Calculations on La₄IrTeS₂ in P2/m with r2SCAN+rVV10 yield an interband ε_2 at 3 eV of 7.8 and an interband ε_2 at 5 eV of 8.2.
Calculations on HfPd₂Zn in P4/mmm with r2SCAN yield an interband ε_2 at 0.5 eV of 80, an interband ε_2 at 0.75 eV of 38, an interband ε_2 at 1 eV of 26, an interband ε_2 at 1.25 eV of 14, an interband ε_2 at 1.5 eV of 13 and an interband ε_2 at 2 eV of 11.
With r2SCAN, we obtain for FeRh₂Cu in Fm3̄m an interband ε_2 at 3 eV of 16 and an interband ε_2 at 5 eV of 6.4.
Calculations on Ni₂SbAs₃ in Pm with r2SCAN yield an interband ε_2 at 3 eV of 21 and an interband ε_2 at 5 eV of 7.5.